DFT results

| Formula | Method | Remark | Result |
|---|---|---|---|
| a-Mo47W20N33 | DFT (r2SCAN) | a learned potential made the glass | vibrational specific heat (harmonic, T = 500 K) 0.267 J/(g K); vibrational specific heat (harmonic, T = 600 K) 0.273 J/(g K) |
| a-Ge44Si21Te23Se12 | r2SCAN+rVV10 | a learned potential made the glass; this method failed its lab check; its conductivities tend to be low | 100 K thermal conductivity by the Allen-Feldman (AF) method 0.172 W m⁻¹ K⁻¹; 150 K thermal conductivity by the Allen-Feldman (AF) method 0.186 W m⁻¹ K⁻¹; 200 K thermal conductivity by the Allen-Feldman (AF) method 0.192 W m⁻¹ K⁻¹; 250 K thermal conductivity by the Allen-Feldman (AF) method 0.195 W m⁻¹ K⁻¹; 400 K thermal conductivity by the Allen-Feldman (AF) method 0.198 W m⁻¹ K⁻¹; 500 K thermal conductivity by the Allen-Feldman (AF) method 0.199 W m⁻¹ K⁻¹ |